{"compound": "Hf3NbRu2Zn2", "space_group": "I4mm", "method": "DFT (LDA)", "remark": "doubtful: it includes the strain energy of another functional's geometry", "energy relative to the composition-weighted average of Hf2RuZn and Nb2RuZn in their P4/mmm forms [meV per atom]": 21.78}